Calculated properties

When a Zn atom (bonded to 4 O at 1.89 to 2.09 Å) in amorphous In-Ga-Zn-O (In:Ga:Zn = 3:1:2) (defect-free, quenched sample 1) is calculated with HSE06 on r2SCAN geometries (remark: such values missed their lab check; a learned potential made the glass), the nuclear quadrupole coupling constant C_Q of ⁶⁷Zn is 30.0 MHz.

When wurtzite-type AlN with calcium substituted on 8.33% and vanadium on 4.17% of the cation sites (stress-free, one quasi-random Al42Ca4V2N48 cell, uniform polarization reversal through the layered hexagonal structure) is calculated with r2SCAN+rVV10 (remark: not checked against measurements), the switching barrier Eb is 188.3 meV per formula unit, the energy difference between the reversed and initial states at fixed dopant positions is 4.2 meV per formula unit and the half the switched polarization along c is 126.9 μC/cm2.

When a Si vacancy near the interface of SiO2 on the polar faces of 4H-SiC (model 4) (3.8 Å into the 4H-SiC from interface 2, the C face, (000-1), of 4H-SiC against SiO2, at a site bonded to 4 C) is calculated with HSE (remark: one site in one model; the defect moves or rebonds away from this site; this method missed its lab check), the defect effective U parameter centered on charge state +1 is 0.74 eV, the defect effective U parameter centered on charge state 0 is 0.07 eV and the defect effective U parameter centered on charge state -1 is 0.27 eV.

We ran RPBE at r2SCAN's lattice on a pair made of H at an interstitial site and a C-on-As substitution in GaAs (charge 0, C3v symmetry, local vibrational mode: the highest of 4, mainly a stretch of C-H) and found that its ω_harm (64-site cell, 1 k-point) is 2837 cm⁻¹.

When the substitution of NH2OH for H2O in aqueous [TiO(H2O)5]²⁺ to form [Ti(NH2O)(OH)(H2O)4]²⁺ (ligand, in any protonation state: hydroxylamine) is calculated with LC-ωPBE-D3(BJ)/SMD//B3LYP-D4 with no outer waters (remark: not checked against measurements, and ωB97M-V/SMD's mean absolute error on binding constants is 8.1 log units), the common logarithm of the reaction equilibrium constant at 25 °C is 7.9.

We ran r²SCAN on an O atom (bonded to 2 Ga and 1 Zn; 2.97 Å from the defect) at an O vacancy holding one H (charge +1; as H on metal; the missing O was bonded to 2 Ga and 1 Zn; nearest metals Ga at 1.8 Å, Zn at 2.2 Å, Ga at 2.8 Å, Ga at 3.1 Å and Ga at 3.3 Å) in amorphous Ga-Zn oxide (Ga:Zn = 2:1) (remark: not checked against measurements; a learned potential made the glass; without the cell's charged background, about 0.2 eV higher per unit of positive charge; with the core hole its sign may differ) and found that its initial-state O 1s core-level binding energy shift relative to the O average in the defect-free film is 0.00 eV and its ΔEB(O 1s, initial state) with respect to the same site in the defect-free cell is -0.12 eV.

We ran r²SCAN on O-site vacancy in an amorphous InGaZnO4 model cooled at 3 K/ps (31 sampled sites that can trap electrons, Fermi level at the conduction band minimum) (remark: a learned potential made the glass; not checked against measurements) and found that its fraction of sites where charge state +2 has the lowest formation energy is 84 % and its fraction of sites where charge state 0 has the lowest formation energy is 16 %.

We ran r2SCAN on HSE06 geometries on an O-on-P substitution in GaP (charge 0, spin 1/2, about C3v symmetry, nucleus: P with 4 Ga at 2.35 to 2.36 Å, 2.36 Å from the atom with the most spin, mean of 3 alike) (remark: the isotropic part lacks core polarization) and found that its A_iso(³¹P) is 85.6 MHz and its dipolar ³¹P hyperfine coupling T (A∥ = A_iso + 2T) is 13.2 MHz.

When tetrakis(dimethylamido)hafnium adsorbed on a full inhibitor layer of HCOOH (bound by HCOOH + OH* → CHO2* + H2O; 4.1 per nm²), less one molecule per cell, on amorphous SiO2 with 4.1 OH per nm² (1.45 nm² cell, gas at 10 Pa) is calculated with transition-state theory on HSE06-D3(BJ)//r2SCAN+rVV10 (remark: not checked against measurements; one patch of a glass that a learned potential made; the slab has a lower form; with estimated vibrations), the log₁₀ of the equilibrium fractional surface coverage of the undissociated molecule at 250 °C, reactions excluded is -9.8.

When IrF4 (space group Fdd2, orthorhombic) is calculated with rev-vdW-DF2 (remark: not checked against measurements; open d shells are described poorly without a U), the Gibbs energy of formation, harmonic approximation, 200 °C, F2 pressure 1 bar, from solid Ir is -1.103 eV/atom, the Gibbs energy of formation, harmonic approximation, 300 °C, F2 pressure 1 bar, from solid Ir is -1.039 eV/atom and the Gibbs energy of formation, harmonic approximation, 400 °C, F2 pressure 1 bar, from solid Ir is -0.976 eV/atom.

We ran unimolecular rate theory on r2SCAN-D4//PBE0-D3(BJ) on gaseous Al(N(CH3)2)2(dmap) (10 Pa in 100 Pa of N2, dmap: 1-dimethylamino-2-propoxide) (remark: the same calculation in ωB97M-V missed its lab check on main-group rates) and found that its decadic logarithm of the overall unimolecular decomposition rate by single-step reactions, in s⁻¹, at 100 °C is -9.7, its decadic logarithm of the overall unimolecular decomposition rate by single-step reactions, in s⁻¹, at 200 °C is -4.9, its decadic logarithm of the overall unimolecular decomposition rate by single-step reactions, in s⁻¹, at 300 °C is -1.8, its decadic logarithm of the overall unimolecular decomposition rate by single-step reactions, in s⁻¹, at 400 °C is 0.6 and its T at which k_uni,tot = 0.01 s⁻¹ (one-step decomposition) is 290 °C.

We ran detailed balance with unit sticking on r2SCAN+rVV10//rev-vdW-DF2 on Ni(111) with adsorbed Ni(CO)4 (remark: the same calculation in rev-vdW-DF2 missed its lab check on binding energies; some starts fell apart, so it may be short-lived) and found that its common logarithm of the desorption rate coefficient k_des in s⁻¹ at 200 °C is -15.1, its common logarithm of the desorption rate coefficient k_des in s⁻¹ at 300 °C is -9.6 and its common logarithm of the desorption rate coefficient k_des in s⁻¹ at 400 °C is -5.7.

We ran ωB97M-V/C-PCM//B3LYP-D4 on the aqueous oxidation of the Ge-Si bond of GeH(SiH3)2-SiH3 (a cluster model of SiGe) by HO2⁻ (3 further explicit waters, etchant at 1 mol/L, multistep oxidation) (remark: this method missed its lab check; the change with temperature is unreliable; ωB97M-V's barriers for Ge and SiGe are far above those from measured etch rates) and found that its log₁₀(k_TST/s⁻¹) per bond (80 °C, [etchant] = 1 M) is 6.1.

When MoBr4 (space group C2/m, monoclinic) is calculated with optB88-vdW//rev-vdW-DF2 (remark: not checked against measurements; open d shells are described poorly without a U), the Gibbs energy of formation, harmonic approximation, 200 °C, Br2 pressure 1 bar, from solid Mo is -0.524 eV/atom, the Gibbs energy of formation, harmonic approximation, 300 °C, Br2 pressure 1 bar, from solid Mo is -0.460 eV/atom and the Gibbs energy of formation, harmonic approximation, 400 °C, Br2 pressure 1 bar, from solid Mo is -0.397 eV/atom.

We ran GGA-PBEsol on Hf-doped SrTiO3 perovskite (4 Hf replacing Ti per 8 f.u.) (one quasi-random cell, stress-free, space group Cc, pseudocubic axes a ≤ b ≤ c) (remark: the same calculation in r2SCAN+rVV10 missed its lab check; the cell is polar, so this may be a frozen ferroelectric's response; omits the quantum motion that keeps real SrTiO3 non-polar) and found that its wavenumber of the soft transverse optical phonon polarised along a is 74 cm⁻¹, its ω_soft (E ∥ b) is 71 cm⁻¹, its frequency of the c-polarised soft phonon is 71 cm⁻¹, its soft-mode fraction of the ionic dielectric constant along a is 0.12, its fractional soft-mode contribution to ε_ion along b is 0.23 and its soft-mode dielectric strength normalised to the sum over all polar phonons (E ∥ c) is 0.23.

When the gas-phase dissociative electron attachment e⁻ + TaCl4(O2CH) → TaCl4 + O2CH⁻ is calculated with r2SCAN-D4//ωB97X-D3(BJ) (remark: not checked against measurements), the thermochemical onset at 0 K is 0.88 eV.

We ran HSE on polar orthorhombic (Pca21) ZrO2 with Ge on 6.25% of the cation sites and uncompensated vacancies on 1.56% of the O sites (stress-free, one quasi-random Zr30Ge2O63 cell) (remark: not checked against measurements) and found that its calculated bandgap (counting any defect levels) is 3.76 eV.

When the reaction As(O)H(g) + e⁻ → AsH⁺(g) + O⁻(g) + e⁻ is calculated with r2SCAN-D4//ωB97X-D3(BJ) (remark: not checked against measurements), the thermochemical onset at 0 K is 12.87 eV.

When Ca-substituted m-phase Hf0.5Zr0.5O2 (P21/c) with a Ca cation fraction of 3.12% and a compensating O-vacancy fraction of 1.56% (stress-free, one quasi-random Zr16Hf15CaO63 cell) is calculated with LDA (remark: not checked against measurements), the min(apc, bpc, cpc) is 5.080 Å, the intermediate pseudocubic lattice parameter is 5.163 Å and the long-axis lattice parameter of the pseudocubic cell is 5.242 Å.

We ran r2SCAN + Landauer transport on Co at the Σ7 STGB (boundary plane (21-30), tilt axis [0001]) in hcp Ru (substituting for Ru, 1.64 solute atoms per nm²) (remark: this method missed its lab check on pure metals' clean boundaries; what a magnetic solute adds depends strongly on the functional; the functionals differ on the solute's moment; may not be converged) and found that its increase in resistance-area product over the clean boundary is 0.014 fΩ m², its AR is 0.590 fΩ m², its R̄ is 46.4 % and its Landauer G/A is 0.7862 ×10¹⁵ S/m².

We ran transition-state theory on r2SCAN-D4//PBE0-D3(BJ) on the gas-phase reaction Rh(acac)3 + H2 → RhH(acac)2 + Hacac (acac: acetylacetonato) (remark: not checked against measurements; oxidative addition wasn't searched) and found that its log10 of the pseudo-first-order rate constant in s⁻¹ at 100 Pa of co-reactant and 200 °C is -12.4, its log10 of the pseudo-first-order rate constant in s⁻¹ at 100 Pa of co-reactant and 300 °C is -9.3 and its log10 of the pseudo-first-order rate constant in s⁻¹ at 100 Pa of co-reactant and 400 °C is -7.0.

We ran LAK on V3PN (space group Cmcm) (remark: not checked against measurements) and found that its ballistic-limit conductance per cross-sectional area, current crossing the (111) plane is 0.683 ×10¹⁵ S/m² and its direction-averaged specific Sharvin conductance is 0.623 ×10¹⁵ S/m².

We ran HSE on an As-on-N substitution in AlN (charge +1, spin 1/2, about C3v symmetry, nucleus: Al with 4 N at 1.88 to 1.90 Å, 3.61 Å from the atom with the most spin, mean of 6 alike) (remark: the isotropic part lacks core polarization) and found that its ²⁷Al principal hyperfine constant Aii (smallest in magnitude) is -1.36 MHz, its intermediate-magnitude principal value of the ²⁷Al hyperfine tensor is -2.17 MHz and its ²⁷Al principal hyperfine constant Aii (largest in magnitude) is -2.29 MHz.

We ran harmonic transition-state theory on rev-vdW-DF2 on the reaction CH2OH* → HCHO* + H* on Si-terminated PtSi(011) (axes b < a < c) (remark: this method missed its lab check on barriers) and found that its decadic logarithm of the forward rate coefficient in s⁻¹ at 200 °C is 4.4, its decadic logarithm of the forward rate coefficient in s⁻¹ at 300 °C is 5.6, its decadic logarithm of the forward rate coefficient in s⁻¹ at 400 °C is 6.5 and its common logarithm of the rate constant of the back reaction in s⁻¹ per site, at 300 °C and unit coverages is -1.4.